At the r²SCAN level, F on C's site next to Si on C's site in 4H-SiC (P63mc) (4H polytype, charge +3, on the C site with 4 Si at 1.89 Å) (remark: such values missed their lab check; the frozen core may make Si's shifts 10 to 20% too large) shows an initial-state Si 2p binding-energy shift from the perfect crystal (one atom 3.4 Å from the defect's centre) of 1.30 eV and an initial-state Si 2p binding-energy shift from the perfect crystal (one atom 3.5 Å from the defect's centre) of 0.51 eV.